Calculated properties

According to PBE, SrNi2As2 (I4/mmm, #139) (+3% biaxial strain in the (001) plane, indexed on the ordered cell) has a density of states within about 0.4 eV of the Fermi level of 0.599 states/eV per atom. According to WC, Ru2Ir2CuAl3 (I-4m2, #119) has a density of states within about 0.4 eV of the Fermi level of 0.729 states/eV per atom. At the PBE level, Ta4CN3 (Fmm2) shows a density of states within about 0.4 eV of the Fermi level of 0.335 states/eV per atom. According to r2SCAN, a neutral Pt_{i} center in PtPdGeSi (Pmc2_1, #26) (32-atom simulation cell) has a density of states within about 0.4 eV of the Fermi level of 0.257 states/eV per atom. At the PBEsol level, La4BiSb (I4mm, #107) shows a density of states within about 0.4 eV of the Fermi level of 1.206 states/eV per atom. At the PBEsol level, a neutral Va_{Pb} center in Li3Pb (Fm-3m, #225) (32-atom simulation cell) shows a density of states within about 0.4 eV of the Fermi level of 0.334 states/eV per atom. At the r2SCAN+rVV10 level, TiTaNbAl9 (Cm) shows a density of states within about 0.4 eV of the Fermi level of 0.255 states/eV per atom. At the TPSS level, C substituting for N (next to 2 Hf, 1 Ti and 3 Zr) in HfZr2TiN4 (P2/m) (1 in 16) shows a density of states within about 0.4 eV of the Fermi level of 0.341 states/eV per atom. At the PBE+D3(BJ) level, Ag shows a density of states within about 0.4 eV of the Fermi level of 0.293 states/eV per atom. At the PBEsol level, Ag5InSn2 (Pmm2, #25) shows a density of states within about 0.4 eV of the Fermi level of 0.305 states/eV per atom. According to r2SCAN+D3(BJ)-ATM, a neutral N_{i} center in δ′-NbN (P6_3/mmc, #194) (36-atom simulation cell) has a density of states within about 0.4 eV of the Fermi level of 0.222 states/eV per atom. According to PBEsol, a Zr_{Nb} center in NbWMo (P3m1, #156) (1/9 substitution) has a density of states within about 0.4 eV of the Fermi level of 0.533 states/eV per atom. According to LDA, SnTe2 (I41/amd) has a density of states within about 0.4 eV of the Fermi level of 0.684 states/eV per atom. According to PBEsol, Ta4CoNi (I422) has a density of states within about 0.4 eV of the Fermi level of 0.904 states/eV per atom. At the PBE level, Bi substituting for Ta in a sheet of TaS2 (1 in 12) shows a density of states within about 0.4 eV of the Fermi level of 0.417 states/eV per atom. According to r2SCAN, LaPd2Sb2 (P4/nmm, #129) has a density of states within about 0.4 eV of the Fermi level of 0.374 states/eV per atom. At the r2SCAN level, YRe2SiC (Cmcm) shows a density of states within about 0.4 eV of the Fermi level of 0.470 states/eV per atom. At the revPBE level, HfZr2N3 (Immm, #71) shows a density of states within about 0.4 eV of the Fermi level of 0.320 states/eV per atom. According to PBE, a neutral Va_{Ca} center (7-fold site) in Ca3Al2Ge2 (Immm, #71) (35-atom simulation cell) has a density of states within about 0.4 eV of the Fermi level of 0.303 states/eV per atom. At the PBEsol level, a neutral Va_{Si} center (site 1 of 7) in W2Mo2GeSi7 (Pm, #6) (24-atom simulation cell) shows a density of states within about 0.4 eV of the Fermi level of 0.380 states/eV per atom. According to PBE, tetragonal WSi2 (I4/mmm) (under -2.4% of biaxial strain in the (001) plane) has a density of states within about 0.4 eV of the Fermi level of 0.152 states/eV per atom. According to r2SCAN, a neutral Va_{In} center (4-fold site) in In3Te4 (Fd-3m, #227) (28-atom simulation cell) (remark: doubtful) has a density of states within about 0.4 eV of the Fermi level of 0.138 states/eV per atom. At the PBEsol level, a neutral Na-on-Au antisite in Au2Na (Fd-3m) (24-atom cell) shows a density of states within about 0.4 eV of the Fermi level of 0.256 states/eV per atom. According to PBEsol, a neutral Ta vacancy in TaNbN (P31m) (27-atom cell) has a density of states within about 0.4 eV of the Fermi level of 0.389 states/eV per atom. According to PBEsol, a Cd_{Al} center in ScAl (R-3m, #166) (1-in-16 doping, with +4.5% equibiaxial strain parallel to (111)) has a density of states within about 0.4 eV of the Fermi level of 0.602 states/eV per atom. According to PBE, a neutral O interstitial in Ag5CuSn2 (Pmm2) (32-atom cell) has a density of states within about 0.4 eV of the Fermi level of 0.267 states/eV per atom. At the PBE level, a Mo_{V} center in Ti3V2Si3 (P6_3/mcm, #193) (1/8 substitution) shows a density of states within about 0.4 eV of the Fermi level of 0.665 states/eV per atom. According to PBE, a Zr_{Nb} center (site 2 of 2) in TaNb3Al12 (Pmmm, #47) (1/6 substitution) has a density of states within about 0.4 eV of the Fermi level of 0.201 states/eV per atom. At the GFN1-xTB (tight binding) level, a B_{C} center in rock salt SiC (Fm-3m, #225) (1/27 substitution) shows a density of states within about 0.4 eV of the Fermi level of 0.094 states/eV per atom. At the PBEsol level, an As_{Ge} center in Si2CGe (P-4m2, #115) (1/8 substitution) shows a density of states within about 0.4 eV of the Fermi level of 0.174 states/eV per atom. According to PBEsol, Ti3PtSi4 (Pm, #6) has a density of states within about 0.4 eV of the Fermi level of 0.609 states/eV per atom. At the r2SCAN level, Ir2Al9 (P2_1/c, #14) shows a density of states within about 0.4 eV of the Fermi level of 0.205 states/eV per atom.